Calculated properties

Task: estimate the GGA-PBEsol result for Y2O2Se in P-3m1.
Answer: static dielectric constant 14.0

Q: What does GGA-PBE give for triclinic yttrium cobalt bromide (Y₆CoBr₁₀) in P1̄, No. 2 (uniaxial [100] strain of -2%) (remark: doubtful: the cells may differ in a second way, such as a distortion that only some of them made, so their differences needn't come from the stated change)?
A: The largest local spin magnetic moment μ_spin is 0.143 μB.